Computed values

intermetallic TiNbRu2 [Fm-3m, cubic] was studied in r2SCAN meta-GGA, where its bulk modulus equals 242 GPa. SiSe2 [P3121, trigonal] (+0.5% (0001) biaxial strain) was studied in PBE0, where its calculated band gap equals 3.07 eV. When unstrained SiSe2 (phase not stated) is measured, the band gap is 2.4 eV.